Q: What does LAK + Landauer transport give for the bcc Mo(110)/Cl/bcc Mo(110) junction with 3.6 Cl atoms per nm² (stacking from bottom to top, close-packed rows parallel) (remark: the same calculation in r2SCAN missed its lab check on sharp joins of pure metals; an idealized interface)?
A: The resistance-area product is 0.696 fΩ m², the average electron reflection coefficient is 43.7 % and the Landauer–Büttiker conductance per unit area is 0.6285 ×10¹⁵ S/m².

Task: estimate the ωB97M-V//ωB97X-D3(BJ) result for gaseous Co(CH3N(CH2)CH2CH2N(CH3)CH3)Cl2 (remark: spin-contaminated).
Answer: spin multiplicity M of the ground electronic state 3

Q: What does r2SCAN-D4//ωB97X-D3(BJ) give for the gas-phase dissociative ionization e⁻ + GeHMeCl → GeMeCl⁺ + H + 2 e⁻ (remark: not checked against measurements)?
A: The thermochemical threshold at 0 K is 10.59 eV.

Task: estimate the r2SCAN-D4//ωB97X-D3(BJ) result for the gas-phase dissociative ionization e⁻ + RuMeF2 → RuMeF⁺ + F + 2 e⁻ (remark: not checked against measurements).
Answer: thermochemical threshold at 0 K 13.20 eV

Q: What does r2SCAN+rVV10 give for initially bare amorphous HfO2, after adsorbing 15.1 HCl per nm² (1.20 nm² cell) (remark: a rebuilt layer, which a real surface needn't reach; one patch of a glass that a learned potential made)?
A: The Q_Bader (mean) of added H bound to 1 O is 0.63 e and the average H–O bond length of added H bonded to 1 O is 0.983 Å.

Task: estimate the RPBE//rev-vdW-DF2 result for SiHF3(a) → SiF3(a) + H(a) on the Ir(111) facet (remark: not checked against measurements).
Answer: reaction energy with each species adsorbed separately -1.23 eV

Task: estimate the TASK result for an O vacancy with added 2 H near the interface of orthorhombic Hf0.5Zr0.5O2(100) on amorphous SiO2 (at a depth of 0.7 Å in orthorhombic Hf0.5Zr0.5O2, measured from interface 1) (remark: one site in one model; the same calculation in HSE06 missed its lab check).
Answer: trap energy above the o-Hf0.5Zr0.5O2 valence band maximum, +2/0 transition 3.77 eV

Task: estimate the HSE06 result for interstitial Pd in anatase TiO2 [I41/amd] (with the pure elements as reservoirs) (remark: a lower state may be missing; a hybrid suits this metal reservoir poorly; not checked against measurements).
Answer: midgap formation energy 0.07 eV, thermodynamically stable charge state at E_F = E_VBM + E_g/2 2 e, E_form at the VBM (q = +4) -6.41 eV, E_form at the VBM (q = +2) -3.61 eV, E_form at the VBM (q = +1) -0.52 eV and E_form at the VBM (q = 0) 3.07 eV